| Formula | System | Method | Remark | Thermochemical threshold energy at 0 K [eV] |
|---|---|---|---|---|
| ionizing electron–BH2(NiPr2) collision in the gas phase that yields the BH2 cation, a neutral NiPr2 fragment and 2 free electrons | - | PBE0-D3(BJ)//ωB97X-D3(BJ) | not checked against measurements | 13.86 |
| gas-phase ion-pair formation e⁻ + TeCl(OtBu) → TeCl⁻ + OtBu⁺ (rearranged) + e⁻ | - | PBE0-D3(BJ)//ωB97X-D3(BJ) | not checked against measurements | 5.86 |
| gas-phase dissociative electron attachment e⁻ + Hf(NiPr2)(OMe)3 → Hf(OMe)3 + NiPr2⁻ | - | r2SCAN-D4//ωB97X-D3(BJ) | not checked against measurements | 3.04 |
| gas-phase dissociative ionization e⁻ + Nb(O)HEt2 → Nb(O)HEt⁺ + C2H5 + 2 e⁻ | - | CCSD(T)//ωB97X-D3(BJ) | not checked against measurements; some of this molecule's thresholds have a large triples correction | 10.00 |
| gas-phase dissociative ionization e⁻ + GaCl3(NHMe2) → GaCl2(NHMe2)⁺ + Cl + 2 e⁻ | - | CCSD(T)//ωB97X-D3(BJ) | not checked against measurements | 10.93 |
| the gas-phase dissociative electron attachment e⁻ + InMe2(SiMe3) → InMe2⁻ + SiMe3 | - | CCSD(T)//ωB97X-D3(BJ) | not checked against measurements | 1.36 |
| gas-phase dissociative ionization e⁻ + Si(NMe2)2(OMe) → Si(NMe2)(OMe) + NMe2⁺ (rearranged) + 2 e⁻ | - | ωB97M-V//ωB97X-D3(BJ) | not checked against measurements | 7.48 |
| polar dissociation of an isolated Cr(CO)4(PF3) molecule to Cr(CO)4⁺ and PF3⁻ by electron impact | - | ωB97M-V//ωB97X-D3(BJ) | not checked against measurements; far from the other functionals; a ground state's spin is unsure | 8.11 |
| the gas-phase dissociative electron attachment e⁻ + WOF4(NHMe2) → WF4(NHMe2)⁻ (as loosely held pieces) + O | - | r2SCAN-D4//ωB97X-D3(BJ) | not checked against measurements | 6.47 |
| dissociative electron attachment to gas-phase WCl5(SH) yielding WCl4(SH)⁻ + Cl | - | CCSD(T)//ωB97X-D3(BJ) | not checked against measurements; some of this molecule's thresholds have a large triples correction | -1.47 |
| gas-phase dissociative electron attachment e⁻ + InCl2(iPr-amd) → InCl(iPr-amd) + Cl⁻ | iPr-amd: N,N'-diisopropylacetamidinato | B2GP-PLYP-D3(BJ)//ωB97X-D3(BJ) | not checked against measurements | 0.55 |
| the gas-phase dissociative ionization e⁻ + V(NHMe)4 → V(NHMe)3 + NHMe⁺ (rearranged) + 2 e⁻ | - | ωB97M-V//ωB97X-D3(BJ) | not checked against measurements | 8.99 |
| gas-phase ion-pair formation e⁻ + InCl3(OMe2) → InCl2(OMe2)⁺ + Cl⁻ + e⁻ | - | CCSD(T)//ωB97X-D3(BJ) | not checked against measurements | 7.37 |
| the gas-phase dissociative ionization e⁻ + Co(CO)(NO)(NMe3) → Co(CO)(NO)⁺ + NMe3 + 2 e⁻ | - | r2SCAN-D4//ωB97X-D3(BJ) | not checked against measurements | 9.28 |
| gas-phase ion-pair formation e⁻ + Se(NH2)(NHtBu) → Se(NH2)⁻ + NHtBu⁺ (rearranged) + e⁻ | - | ωB97M-V//ωB97X-D3(BJ) | not checked against measurements | 5.75 |
| gas-phase dissociative electron attachment e⁻ + PdMe2(PMe3) → PdMe2⁻ + PMe3 | - | PBE0-D3(BJ)//ωB97X-D3(BJ) | not checked against measurements | 0.66 |
| gas-phase dissociative ionization e⁻ + W(CO)4(py) → W(CO)3(py)⁺ + CO + 2 e⁻ | py: pyridine | B2GP-PLYP-D3(BJ)//ωB97X-D3(BJ) | not checked against measurements | 8.88 |
| gas-phase ion-pair formation e⁻ + NbF5(NCMe) → NbF4(NCMe)⁺ + F⁻ + e⁻ | NCMe: acetonitrile | B2GP-PLYP-D3(BJ)//ωB97X-D3(BJ) | not checked against measurements | 8.78 |
| the gas-phase ion-pair formation e⁻ + YCl2(NMe2) → YCl2⁻ + NMe2⁺ (rearranged) + e⁻ | - | CCSD(T)//ωB97X-D3(BJ) | not checked against measurements | 7.97 |
| gas-phase dissociative electron attachment e⁻ + SiEt4 → SiEt3⁻ + C2H5 | - | CCSD(T)//ωB97X-D3(BJ) | not checked against measurements | 2.73 |
| gas-phase dissociative ionization e⁻ + Ti(OMe)4(OMe2) → Ti(OMe)3(OMe2)⁺ + OCH3 + 2 e⁻ | - | r2SCAN-D4//ωB97X-D3(BJ) | not checked against measurements | 8.71 |
| the gas-phase dissociative electron attachment e⁻ + S(NHMe)(NEtMe) → S(NEtMe)⁻ + NHMe | - | PBE0-D3(BJ)//ωB97X-D3(BJ) | not checked against measurements | 1.08 |
| gas-phase dissociative ionization e⁻ + NbPhF4 → NbF4⁺ + Ph + 2 e⁻ | - | ωB97M-V//ωB97X-D3(BJ) | not checked against measurements | 11.02 |
| the gas-phase dissociative ionization e⁻ + SiMe3(OtBu) → SiMe3⁺ + OtBu + 2 e⁻ | - | CCSD(T)//ωB97X-D3(BJ) | not checked against measurements | 11.41 |